First-principles data

Formula  Symmetry  Case  Method  Result
BaCoIrAs2  P4/nmm  -  r2SCAN meta-GGA  energy of formation -0.69 eV per atom
BaTi12Tc10Bi2 intermetallic  No. 123  -  r2SCAN meta-GGA  bulk modulus 120 GPa
NaCaMnV2(PO4)3  C2/c  neutral Mn vacancy, Mn-rich  r2SCAN+U  defect formation energy 0.99 eV
lutetium zirconium carbide Lu6Zr26C31  No. 221  H interstitial defect (H_i)  r2SCAN meta-GGA  binding energy of one added H atom 1.50 eV; volume that one added H atom takes up -0.9 Å³; change of the cell's net moment with one H atom added -0.87 μB
cadmium tin phosphide Cd7SnP16  No. 1  -  r2SCANh  net moment 0.00 μB per atom
K4Tl2PbHg8CdS16  No. 22  -  r2SCAN meta-GGA  volume 28.3 Å³ per atom
Ca2CuAu2 intermetallic  No. 15  -  r2SCAN meta-GGA  energy of formation -0.59 eV per atom
magnesium ruthenium iodide Mg3RuI8  No. 186  -  HSE06+D3  computed least direct gap 2.92 eV; density 5.36 g/cm³; energy above competing phases -6 meV/atom